DFT results

When Ca/Ti co-substituted wurtzite AlN with cation-site fractions of 16.7% Ca and 16.7% Ti ((0001) film, in-plane biaxial strain +2%, a single quasi-random Al32Ca8Ti8N48 configuration) is calculated with DFT (LDA) (remark: the same calculation in r2SCAN+rVV10 missed its lab check), the electromechanical coupling kt² is 18.3 %.
We ran DFT (PBEsol) on GaN (wurtzite), In content 8.33% of cation sites ((0001) film, in-plane biaxial strain -3%, a single quasi-random Ga44In4N48 configuration) (remark: not checked against measurements) and found that its electromechanical coupling kt² is 0.6 %.
When w-Al0.67Sc0.33N with 12.5% O on the anion sublattice and 4.17% compensating vacancies on the cation sublattice (σ = 0, single SQS configuration, Al30Sc16N42O6) is calculated with DFT (PBEsol) (remark: the same calculation in r2SCAN+rVV10 missed its lab check), the electromechanical coupling kt² is 24.5 %.
When B/Lu co-substituted wurtzite AlN with cation-site fractions of 4.17% B and 4.17% Lu (σ = 0, single SQS configuration, Al44B2Lu2N48) is calculated with hybrid DFT (HSE06) (remark: the same calculation in r2SCAN+rVV10 missed its lab check), the electromechanical coupling kt² is 7.2 %.
When tin-doped wurtzite ZnO (4.17% of the cation sites) with 4.17% compensating cation vacancies (σ = 0, single SQS configuration, Zn44Sn2O48) is calculated with DFT (PBEsol) (remark: not checked against measurements; the gap is narrow, which makes responses unsure), the electromechanical coupling kt² is 17.7 %.
When GaN (wurtzite), Yb content 25% of cation sites (σ = 0, single SQS configuration, Ga36Yb12N48) is calculated with DFT (LDA) (remark: not checked against measurements), the electromechanical coupling kt² is 8.5 %.
When wurtzite Al0.67Sc0.33N with Si on 4.17% of the cation sites and C on 4.17% of the anion sites (stress-free, one quasi-random Al30Sc16Si2C2N46 cell) is calculated with DFT (r2SCAN) (remark: the same calculation in r2SCAN+rVV10 missed its lab check), the electromechanical coupling kt² is 17.6 %.
We ran r²SCAN+rVV10 on Zn/Hf co-substituted wurtzite AlN with cation-site fractions of 25% Zn and 25% Hf (σ = 0, single SQS configuration, Al24Zn12Hf12N48) (remark: this method missed its lab check) and found that its electromechanical coupling kt² is 22.6 %.
We ran DFT (r2SCAN) on AlN (wurtzite), Sc content 50% of cation sites ((0001) film, in-plane biaxial strain -1%, a single quasi-random Al24Sc24N48 configuration) (remark: the same calculation in r2SCAN+rVV10 missed its lab check) and found that its electromechanical coupling kt² is 31.5 %.
When ZnO (wurtzite), Be content 8.33% of cation sites ((0001) film, in-plane biaxial strain +2%, a single quasi-random Zn44Be4O48 configuration) is calculated with DFT (LDA) (remark: not checked against measurements), the electromechanical coupling kt² is 11.3 %.
When wurtzite-structure ZnO ((0001) growth plane, +1% biaxial strain) is calculated with DFT (LDA) (remark: not checked against measurements), the electromechanical coupling kt² is 9.5 %.
When Zn/Ti co-substituted wurtzite Al0.75Sc0.25N with cation-site fractions of 8.33% Zn and 8.33% Ti (σ = 0, single SQS configuration, Al28Sc12Ti4Zn4N48) is calculated with DFT (PBEsol) (remark: the same calculation in r2SCAN+rVV10 missed its lab check), the electromechanical coupling kt² is 20.5 %.
We ran DFT (r2SCAN) on In/Gd co-substituted wurtzite AlN with cation-site fractions of 4.17% In and 4.17% Gd (σ = 0, single SQS configuration, Al44In2Gd2N48) (remark: the same calculation in r2SCAN+rVV10 missed its lab check) and found that its electromechanical coupling kt² is 6.5 %.
We ran hybrid DFT (HSE06) on Ca/Hf co-substituted wurtzite Al0.67Sc0.33N with cation-site fractions of 2.08% Ca and 2.08% Hf (σ = 0, single SQS configuration, Al30Sc16HfCaN48) (remark: the same calculation in r2SCAN+rVV10 missed its lab check) and found that its electromechanical coupling kt² is 22.4 %.
We ran DFT (r2SCAN) on GaN (wurtzite), B content 16.7% of cation sites ((0001) film, in-plane biaxial strain 0%, a single quasi-random Ga40B8N48 configuration) (remark: not checked against measurements; functionals disagree widely) and found that its electromechanical coupling kt² is 0.0 %.
When wurtzite Al0.75Sc0.25N with La on 8.33% of the cation sites ((0001) film at +2% biaxial strain, one quasi-random Al32Sc12La4N48 cell) is calculated with DFT (r2SCAN) (remark: the same calculation in r2SCAN+rVV10 missed its lab check), the electromechanical coupling kt² is 20.2 %.
We ran DFT (LDA) on Zn/Hf co-substituted wurtzite AlN with cation-site fractions of 16.7% Zn and 16.7% Hf ((0001) film, in-plane biaxial strain 0%, a single quasi-random Al32Zn8Hf8N48 configuration) (remark: the same calculation in r2SCAN+rVV10 missed its lab check) and found that its electromechanical coupling kt² is 14.9 %.
We ran DFT (PBEsol) on AlN (wurtzite), Sc content 25% of cation sites (σ = 0, single SQS configuration, Al36Sc12N48) (remark: the same calculation in r2SCAN+rVV10 missed its lab check) and found that its electromechanical coupling kt² is 18.0 %.
We ran DFT (r2SCAN) on Ca/Si co-substituted wurtzite AlN with cation-site fractions of 16.7% Ca and 16.7% Si ((0001) film, in-plane biaxial strain +1%, a single quasi-random Al32Ca8Si8N48 configuration) (remark: the same calculation in r2SCAN+rVV10 missed its lab check) and found that its electromechanical coupling kt² is 4.5 %.
When w-Al0.75Sc0.25N with 6.25% O on the anion sublattice and 2.08% compensating vacancies on the cation sublattice ((0001) film, in-plane biaxial strain 0%, a single quasi-random Al35Sc12N45O3 configuration) is calculated with r²SCAN+rVV10 (remark: this method missed its lab check), the electromechanical coupling kt² is 14.1 %.
We ran DFT (LDA) on Al0.67Sc0.33N (wurtzite, anion-site occupancy: C 4.17%, O 4.17%) (σ = 0, single SQS configuration, Al32Sc16C2N44O2) (remark: the same calculation in r2SCAN+rVV10 missed its lab check) and found that its electromechanical coupling kt² is 25.5 %.
We ran hybrid DFT (HSE06) on Ca/Ge co-substituted wurtzite AlN with cation-site fractions of 25% Ca and 25% Ge (σ = 0, single SQS configuration, Al24Ca12Ge12N48) (remark: the same calculation in r2SCAN+rVV10 missed its lab check) and found that its electromechanical coupling kt² is 6.6 %.
We ran r²SCAN+rVV10 on wurtzite GaN with Sr on 25% of the cation sites and Hf on 25% of the cation sites (stress-free, one quasi-random Ga24Sr12Hf12N48 cell) (remark: not checked against measurements) and found that its electromechanical coupling kt² is 13.2 %.
When Zn/Hf co-substituted wurtzite GaN with cation-site fractions of 16.7% Zn and 16.7% Hf ((0001) film, in-plane biaxial strain 0%, a single quasi-random Ga32Zn8Hf8N48 configuration) is calculated with r²SCAN+rVV10 (remark: not checked against measurements), the electromechanical coupling kt² is 7.4 %.